Calculated properties

compound & system & functional & remark & decadic logarithm of the reaction rate constant in cm³ per molecule per second at 100 °C in the high-pressure limit & decadic logarithm of the reaction rate constant in cm³ per molecule per second at 200 °C in the high-pressure limit & decadic logarithm of the reaction rate constant in cm³ per molecule per second at 300 °C in the high-pressure limit & decadic logarithm of the reaction rate constant in cm³ per molecule per second at 400 °C in the high-pressure limit \\
\hline
homogeneous gas reaction in which NbI5 and AlH(CH3)2 swap ligands to yield NbHI4 and Al(CH3)2I & - & transition-state theory with Eckart tunneling on PBE0-D3(BJ)//ωB97X-D3(BJ) & not checked against measurements; in ωB97M-V at 300 °C it's limited by collisions, so only an upper bound; overstated, as the saddle lies below the reactants & -9.5 & -9.5 & -9.4 & -9.4 \\
formation of W(NH2)(OH)Cl4 from WOCl4 and NH3 via gas-phase addition & - & transition-state theory with Eckart tunneling on CCSD(T)//ωB97X-D3(BJ) & not checked against measurements; may be far slower at low pressure; its basis overbinds saddles with such heavy atoms, so the barrier is probably too low & -31.6 & -27.8 & -25.2 & -23.4 \\
the gas-phase reaction MoO2Br2 + cyclo[NHSiH2NHSiH2] → MoO(cyclo[NSiH2NHSiH2])(OH)Br2 & second reactant: a molecular model of a silazane ring of two Si; surface modeled: silicon nitride & transition-state theory with Eckart tunneling on ωB97M-V//ωB97X-D3(BJ) & not checked against measurements; a structure keeps a stray imaginary mode & -29.2 & -26.4 & -24.5 & -23.1 \\
formation of MoO(OH)2Cl2 from MoO2Cl2 and H2O via gas-phase addition & - & transition-state theory with Eckart tunneling on ωB97M-V//ωB97X-D3(BJ) & not checked against measurements; may be far slower at low pressure & -24.3 & -22.2 & -20.7 & -19.6 \\